Compound & Symmetry & System & Functional & Remark & Result \\
\hline
monoclinic hafnium oxide & P2$_{1}$/c, monoclinic & hafnium-site phosphorus (P$_\text{Hf}$), total magnetic moment 1 μB for q = 0 and 0 μB for q = -1 & hybrid DFT (HSE06) & one charge is never the lowest (negative U); such barriers missed their lab check, and real ones can be far lower & classical electron trapping barrier from configuration-coordinate potential energy curves, defect charge 0 before capture 0.53 eV; Marcus barrier for electron capture in charge state 0 0.59 eV \\
otherwise H-saturated Si(001)(2×1) & - & reaction GeH3* + H* → GeH2* + H2(g) (elimination from an adsorbed fragment; the group's H leaves with the other site's H) at neighbouring atoms of two dimers in one row (Si-GeH3 and Si-H), 2.36 nm² surface cell & rev-vdW-DF2//r2SCAN+rVV10 & not checked against measurements & activation energy E$_{a}$ 2.61 eV; reverse activation barrier measured from the adsorbed final state 1.71 eV \\
Mg/Ta co-substituted wurtzite AlN with cation-site fractions of 25% Mg and 12.5% Ta & - & (0001) film, biaxial strain ε = -1%, one Al$_{30}$Mg$_{12}$Ta$_{6}$N$_{48}$ quasirandom cell, no domain walls & r2SCAN+rVV10 & not checked against measurements & elastic stiffness coefficient c11 (Voigt notation) 320 GPa; elastic stiffness coefficient c12 (Voigt notation) 140 GPa; elastic stiffness coefficient c13 (Voigt notation) 113 GPa; elastic stiffness coefficient c33 (Voigt notation) 260 GPa; elastic stiffness coefficient c44 (Voigt notation) 90 GPa \\
CCHCHCHCC* → CCHCCHCC* + H* on Ru(10$\bar{1}$5) & - & - & harmonic transition-state theory on r2SCAN+rVV10//rev-vdW-DF2 & the same calculation in rev-vdW-DF2 missed its lab check on barriers; the barrier may be far too high, as the path may not begin at the reactant's lowest pose & decadic logarithm of the forward rate coefficient in s⁻¹ at 200 °C -0.4; decadic logarithm of the forward rate coefficient in s⁻¹ at 300 °C 2.0; decadic logarithm of the forward rate coefficient in s⁻¹ at 400 °C 3.7; log10 k$_{b}$ (s⁻¹ per site, unit coverages) at 300 °C 3.8 \\
gallium arsenide (GaAs) & F$\bar{4}$3m, cubic & under negative hydrostatic pressure & DFT (r2SCAN) & - & d(Ga–As) of the most stretched bond at mean linear strain ε = 0% 2.455 Å; d(Ga–As) of the most stretched bond at mean linear strain ε = 0.8% 2.475 Å; d(Ga–As) of the most stretched bond at mean linear strain ε = 2% 2.504 Å; d(Ga–As) of the most stretched bond at mean linear strain ε = 4% 2.553 Å; d(Ga–As) of the most stretched bond at mean linear strain ε = 6% 2.602 Å; d(Ga–As) of the most stretched bond at mean linear strain ε = 8% 2.652 Å \\
zinc-blende GaP & F-43m & F on P's site, neutral, F relaxed off the site, like an interstitial beside a vacancy, 1e20 defects/cm³, 300 K, relaxation-time approximation & r2SCAN + T-matrix and Boltzmann transport & this method missed its lab check & ν at 50% cumulative κ$_{L}$ 1.2 THz; phonon mean free path at 50% cumulative thermal conductivity 680 nm \\
Mo & Im-3m & in shear on (110) along [1-10], other stresses relaxed & DFT (r2SCAN) & not checked against measurements & γ$_{eng}$ at τ$_{peak}$ 15.8 % \\
β-silicon nitride & - & oxygen interstitial defect (O$_\text{i}$), neutral defects, 1 × 10²⁰ cm⁻³, directionally averaged & r2SCAN + T-matrix and Boltzmann transport & this method missed its lab check; this method makes the pure crystal's conductivity far too high & lattice thermal conductivity κ$_{L}$ at 200 K 216 W/m·K; lattice thermal conductivity κ$_{L}$ at 400 K 99.3 W/m·K; lattice thermal conductivity κ$_{L}$ at 600 K 65.2 W/m·K \\